1. one nickel atom on free-standing monolayer 1H-WSe₂ with oxygen in place of one selenium of the upper face, at the saddle point for penetration through the sheet: r²SCAN+rVV10 deformation energy, E_def, of the 2D sheet 2.86 eV
2. the gas-phase dissociative electron attachment e⁻ + InH → In⁻ + H: PBE0-D3(BJ)//ωB97X-D3(BJ) (remark: not checked against measurements; an atom's spin-orbit lowering may be too small) minimum energy thermochemically required for the reaction at 0 K 1.99 eV
3. the gas-phase reaction RhF5 → RhF4 + F: a collision-limit estimate on ωB97M(2)//PBE0-D3(BJ) with Lindemann falloff (remark: not checked against measurements) log10 of the upper limit to the rate constant in s⁻¹ at 300 °C in 100 Pa of N₂ 0.8
4. Rh(111) with a 0.25 ML carbon adlayer: RPBE (remark: the added element's arrangement is assumed) electron work function 5.46 eV
5. the reaction Ru(CH3C(O)CC(CH3)O)(acac)* → Ru(acac)* + CH3C(O)CC(CH3)O* on Al-terminated RuAl(100), acac: acetylacetonate: harmonic transition-state theory on optB88-vdW//rev-vdW-DF2 (remark: the same calculation in rev-vdW-DF2 missed its lab check on barriers; the barrier may be far too high, as the path may not begin at the reactant's lowest pose) log10(k_f/s⁻¹) at 200 °C -12.9, log10(k_f/s⁻¹) at 300 °C -8.1, log10(k_f/s⁻¹) at 400 °C -4.7, log10 k_b (s⁻¹ per site, unit coverages) at 300 °C -5.4
6. amorphous Al₂O₃ surface bearing 7.2 OH groups per nm², reaction Mo(CO)6 → Mo(CO)5* + CO at a full inhibitor layer of hexafluoroacetylacetone (enol) (bound by Hhfac + OH* → C5HO2F6* + H2O; 2.7 per nm²), surface cell area 1.11 nm², p = 10 Pa: transition-state theory on HSE06-D3(BJ)//r²SCAN+rVV10 (remark: not checked against measurements; from a constrained structure, not a true saddle; one patch of a glass that a learned potential made; the final products' energy is unknown; the slab has a lower form; with estimated vibrations) log10 of the site-normalised net rate (s⁻¹) at 150 °C, parallel reactions not considered -89.4, log10 of the site-normalised net rate (s⁻¹) at 250 °C, parallel reactions not considered -72.4, log10 of the site-normalised net rate (s⁻¹) at 350 °C, parallel reactions not considered -60.8
7. the gas-phase dissociative electron attachment e⁻ + GeHMe3 → GeMe3⁻ + H: ωB97M-V//ωB97X-D3(BJ) (remark: not checked against measurements) minimum energy thermochemically required for the reaction at 0 K 2.39 eV
8. aqueous-phase [Ba(H₃SiO₄)(H₂O)₇]+, dodecahedral, singlet, ligand bound by 1 OH, protonated at O ×2 and coordinated O; ligand, in any protonation state: silicate: ωB97M-V/SMD//B3LYP-D4 with no outer waters net atomic charge of barium from intrinsic atomic orbitals 1.84 e, partial charge of the coordinated H₃SiO₄ group in the intrinsic atomic orbital basis -0.75 e, mean IAO charge of the aqua ligands -0.01 e, charge of the most positive hydrogen atom in the intrinsic atomic orbital basis 0.424 e
9. O vacancy with added N near the amorphous HfO₂/amorphous In₂O₃ interface, z = 5.4 Å into amorphous HfO₂, with z = 0 at interface 1: DFT-HSE06 (remark: one site in one model; a nearby site is lower; a lower state of another sort isn't counted; a lower structure may be missing; includes a wider rearrangement of the stack; not checked against measurements) E_b(N) at constant q = +2 (vs. free N atom, E_b > 0 means bound) 2.87 eV
10. Gd-doped tetragonal (P42/nmc) ZrO₂ with Gd on 12.5% of cation sites and compensating vacancies on 3.12% of O sites, stress-free, Zr₂₈Gd₄O₆₂ SQS supercell, one configuration: r²SCAN+rVV10 (remark: not checked against measurements) shortest edge length of the pseudo-cubic unit cell 5.139 angstrom, intermediate axis length of the pseudocubic unit cell 5.140 angstrom, longest pseudocubic lattice parameter 5.168 angstrom
11. InGaZnO₄ (amorphous, low density, 4.75 g/cm³), In atom (neighbours O at 1.99, 2.06, 2.14, 2.14 and 2.51 Å; nearest metal In at 3.13 Å; 2.62 Å from the defect) at interstitial H (charge 0; as H on metal; nearest metals Zn at 1.7 Å, In at 2.6 Å, In at 2.8 Å, In at 3.0 Å and Ga at 3.2 Å): LAK on r²SCAN geometries (remark: a learned potential made the glass; the structure isn't a minimum in HSE06; the isotropic part lacks core polarization; this form is never the stable one in HSE06) isotropic part of the ¹¹⁵In hyperfine tensor -101 MHz, ¹¹⁵In HFCC (smallest-magnitude principal component) -98.0 MHz, intermediate-magnitude principal value of the ¹¹⁵In hyperfine tensor -100 MHz, largest-magnitude eigenvalue of the In-115 hyperfine matrix -104 MHz
12. amorphous phase of GeO₂, reaction Ge-O + H2O → Ge-OH + H-O of one molecule with one Ge-O bond, minimum from a search over such bonds: PBE0-D3(BJ) on r²SCAN+rVV10 geometries (remark: barely checked against measurements; a learned potential made the glass; probably about 0.2 eV too low, to judge by coupled cluster on molecules) TS energy (relative to the isolated molecule and bare glass) 0.16 eV
13. AlN constrained to the flat-layered hexagonal structure with B (8.33% of total cations) progressively filling consecutive cation layers stacked along [0001], relaxed lattice, Al₄₄B₄N₄₈ simulation cell: DFT-PBEsol (remark: not checked against measurements) energy above the wurtzite phase 255.3 meV per formula unit
14. F⁻-induced scission of the Ge-H bond of GeH(GeH₃)₂-H (a Ge model cluster) in water, no further explicit waters, etchant at 1 mol/L, direct path with no adduct: ωB97M-V/SMD//B3LYP-D4 (remark: this method missed its lab check; rough, as its top isn't a saddle; with so few waters the separated reactants lie too high, so the etchant seems too reactive; ωB97M-V's barriers for Ge and SiGe are far above those from measured etch rates) ΔG‡(25 °C, largest rise from reactants or any earlier minimum) 113.2 kJ mol⁻¹, log10(k_Eyring/s⁻¹) per bond at 25 °C with 1 mol/L etchant -7.0, per-bond log_10(k_TST/L mol⁻¹ s⁻¹) at 25 °C in the dilute limit -7.0
15. the gas-phase dissociation RuCpEt(CO) → RuCp(CO) + C2H5: PBE0-D3(BJ)//ωB97X-D3(BJ) (remark: not checked against measurements) bond strength (BDE, 0 K) 2.92 eV
16. Co(CH3CH(CH3)NCHCHNC(CH3)CH3)(iPr-dad) adsorbed on Al/Co-terminated CoAl(110), iPr-dad: 1,4-diisopropyl-1,4-diazabutadiene: optB88-vdW//rev-vdW-DF2 (remark: the same calculation in rev-vdW-DF2 missed its lab check; the program warned about an electronic state) ΔE_form (ref. Co(s), CH₄(g), NH₃(g), H₂(g)) 12.27 eV
17. RhCl(CO)₂ + N₂O → RhOCl(CO)₂ + N₂ (O transfer, gas phase): r²SCAN-D4//ωB97X-D3(BJ) (remark: the same calculation in ωB97M-V missed its lab check on activation energies) enthalpy of activation at 298 K (singlet pathway, from separated reactants) 97.5 kJ mol⁻¹
18. gas-phase reaction [Ga(NH2)]2 → 2 Ga(NH2): PBE0-D3(BJ) (remark: not checked against measurements) dissociation enthalpy ΔH at 298 K 86.8 kJ mol⁻¹, reaction entropy at 298 K and 1 bar 164 J/(mol K)
19. bare W(110) versus amorphous Si3N4 with 4.3 NH2 and 4.3 NH per nm², initial uptake of Mo(CO)6 after the inhibitor benzaldehyde (100 Pa; a layer with a one-molecule gap in each cell wherever it stays), precursor at 10 Pa: transition-state theory on r²SCAN+rVV10 (no better than guessing on published processes) (remark: this method missed its lab check on sticking probabilities; first steps on ideal surfaces, not a film's selectivity; one patch of a glass that a learned potential made; the slab has a lower form; this approach missed its lab check on selectivity; uptake on W(110) may be too high) orders of magnitude by which uptake on W(110) is faster than on Si₃N₄ at 150 °C 11.8, orders of magnitude by which uptake on W(110) is faster than on Si₃N₄ at 250 °C 10.3, orders of magnitude by which uptake on W(110) is faster than on Si₃N₄ at 350 °C 9.3
20. amorphous In-Ga-Zn oxide (In:Ga:Zn = 1:4:1), Ga atom (bonded to 4 O; 3.38 Å from the defect) at an O vacancy holding one H (charge +1; as H on metal; the missing O was bonded to 1 In and 2 Ga; nearest metals Zn at 2.0 Å, In at 2.3 Å, Ga at 2.7 Å, Ga at 3.1 Å and Ga at 3.4 Å): LAK on r²SCAN geometries (remark: such values missed their lab check; a learned potential made the glass; includes a lasting rearrangement of the glass) ⁷¹Ga C_Q -10.2 MHz
21. In-Ga-Zn oxide (amorphous, 10:1:1 metal atomic ratio), O atom (bonded to 3 In and 1 Zn; 3.35 Å from the defect) at an O vacancy holding one H (charge +1; as H on metal; the missing O was bonded to 3 In and 1 Zn; nearest metals In at 2.1 Å, In at 2.2 Å, Zn at 2.4 Å, In at 2.8 Å and In at 3.4 Å): DFT-r2SCAN (remark: such values missed their lab check; a learned potential made the glass) ¹⁷O QCC (C_Q) 2.41 MHz, electric field gradient asymmetry parameter 0.45
22. gas-phase ion-pair formation e⁻ + SiI(OMe)2 → SiI(OMe)⁻ + OCH3⁺ (rearranged) + e⁻: ωB97M-V//ωB97X-D3(BJ) (remark: not checked against measurements) minimum energy thermochemically required for the reaction at 0 K 9.20 eV
23. β-silicon nitride, Si-site Au (Au_Si), 1E20 defects/cm3 of charge -3, Au relaxes away from the ideal site, no phonon scattering by carriers, direction-averaged: r²SCAN + T-matrix and Boltzmann transport (remark: this method missed its lab check on dopants that give free carriers; the defect's scattering is probably a little low; this method makes the pure crystal's conductivity far too high; a defect's relative effect may be much too large) suppression of the phonon thermal conductivity at 300 K 81 %
24. the aqueous cleavage of the Ge-O bond of GeF3-OSiH3 (a cluster model of SiGe's oxide) by HCl, 3 further explicit waters, etchant at 1 mol/L, its parts already together, associative path: ωB97M-V/C-PCM//B3LYP-D4 (remark: this method missed its lab check) G(TS5, Ge–O cleavage) − G(separated reactants) at 25 °C 0.4 kJ mol⁻¹, relative free energy of the product complex (PC) at 25 °C, with the sum of the isolated reactants set to zero -33.3 kJ mol⁻¹